| Compound | Space group | System | Method | Result | measured |
|---|---|---|---|---|---|
| GaAl3N2Sb2 | Cmm2 | - | DFT (LDA) | electronic density of states near the Fermi level (within about 0.2 eV) 0.221 states/eV per atom | - |
| Li2BaMg2Ga2 | R-3m, no. 166 | - | SOGGA | electronic density of states near the Fermi level (within about 0.2 eV) 0.681 states/eV per atom | - |
| TaVGe2Si2 | C2/m, no. 12 | - | SOGGA | electronic density of states near the Fermi level (within about 0.2 eV) 0.337 states/eV per atom | - |
| molybdenum diboride | Pmmn, no. 59 | - | DFT (PBEsol) | electronic density of states near the Fermi level (within about 0.2 eV) 0.199 states/eV per atom; Hill shear modulus 219.7 GPa; Young's modulus (Voigt–Reuss–Hill average) 529.7 GPa; isotropically averaged Drude plasma energy 3.953 eV; orientation-averaged ρλ product 19.15 10⁻¹⁶ Ω m²; VRH Poisson's ratio 0.205 | MoB2 (phase not stated): Young's modulus = 569 GPa |
| CoBiS | Pmn21, no. 31 | +2.25% biaxial strain in the (010) plane | DFT (r2SCAN) | electronic density of states near the Fermi level (within about 0.2 eV) 0.226 states/eV per atom; strain energy Es 10.40 meV per atom; avg. in-plane stress (+ = tension) 4.006 GPa | - |
| TaGaAs | P4/nmm, no. 129 | - | DFT (LDA) | electronic density of states near the Fermi level (within about 0.2 eV) 0.372 states/eV per atom | - |
| D022 vanadium trialuminide | - | -0.5% biaxial strain in the (110) plane | DFT (r2SCAN) | electronic density of states near the Fermi level (within about 0.2 eV) 0.212 states/eV per atom; mean Fermi velocity ⟨vF⟩ 2.030 10⁵ m/s; strain energy Es 0.788 meV per atom; avg. in-plane stress (+ = tension) -1.779 GPa | - |
| SrTa2Si2C | P4/mmm, no. 123 | on the lattice of SrMo2Si2C | DFT (PBEsol) | electronic density of states near the Fermi level (within about 0.2 eV) 0.456 states/eV per atom; isotropically averaged Drude plasma energy 3.107 eV; ħω_p,ab 3.397 eV; intraband plasma energy for polarisation parallel to the c axis 2.422 eV; orientation-averaged ρλ product 21.86 10⁻¹⁶ Ω m²; basal-plane ρλ 17.98 10⁻¹⁶ Ω m² | - |